First-principles data

Sr3NiN2O (space group P4/mmm), +0.75% biaxial strain in the (001) plane
functional: r2SCAN meta-GGA
remark: doubtful
mean electron effective mass: 2.95 m_e

GeH3BCl5NSi (space group P21/m, #11), under 1 GPa
functional: r2SCAN+D3(BJ)
volume: 18 Å³/atom

Ba2CuO3 (space group Immm, #71), +2.4% isotropic strain within the (001) plane
functional: DFT-LDA
volume: 17 Å³/atom

LiYTi2O6 (space group R3, #146), under uniaxial strain of +1% in the [11-20] direction
functional: PBEsol0
calculated band gap: 5.5 eV

NbWCN (space group P3m1, #156), under 6 GPa
functional: DFT (PBEsol)
density of states within about 0.2 eV of the Fermi level: 0.449 states/eV per atom

Hf3Ni4Zn2 (space group C2/m, #12)
functional: MACE-MPA-0 (machine-learned potential)
volume: 15 Å³/atom

CuAgZnBr4 (space group P1, #1), P1 atomic arrangement with 50% mixed pairs
functional: DFT-LDA
calculated band gap: 1.4 eV

Ba5Bi2OSe (space group P4/mmm)
functional: r2SCAN meta-GGA
volume: 38 Å³/atom